Computed values

crystal	space group	system	measured	functional	remark	result
W₂VSi₄Ge₂	Cm, no. 8	-	-	DFT (PBE)	-	DOS within ~0.4 eV of E_F 0.299 states/eV per atom; ΔE_mix vs. C2/m VW₂Si₆ and C2/m VW₂Ge₆ 35.99 meV/atom
(112̄0)-oriented CuAg surface	R3̄m, no. 166	t_film = 6.9 Å	-	r2SCAN meta-GGA	-	specific surface energy 1.18 J/m2
Cd₃SeTe₂	I4̄m2, no. 119	-	-	DFT (PBEsol)	-	unit-cell parameter a 4.517 Å; cell length c 18.96 Å
SiO₂	Ima2, no. 46	-	SiO2 (quartz, P3121): band gap = 9.0 eV (approximate)	DFT (PBE)	-	calculated largest gap near E_F 5.686 eV; calculated gap between the highest occupied and lowest unoccupied levels 5.686 eV
GaB₃As₃Sb	Pmm2, no. 25	Vac(B) (q = 0) center (site 2 of 3), 32 atoms per supercell	-	DFT (PBEsol)	-	avg. 1NN radial relaxation around the defect (+ outward, − inward) -0.107 Å; maximum host-atom displacement Δr_max 0.185 Å
(0001)-oriented Bi₂Mg₂Ca surface	P3̄m1, no. 164	t_film = 7.6 Å	-	PBE0@PBE	-	ionization potential 4.54 eV
LiKSe	P4/nmm, no. 129	Cd(Li) center, 1 out of 16	-	B3LYP+D4	doubtful	net spin magnetic moment per cell 1 Bohr magnetons; largest single-site spin moment (m_max) 0.136 Bohr magnetons
(010)-oriented TiZrN₂ surface	Pmmn, no. 59	t_film = 4.5 Å	-	MACE-MPA-0 (machine-learned potential)	-	specific surface energy 1.40 J/m2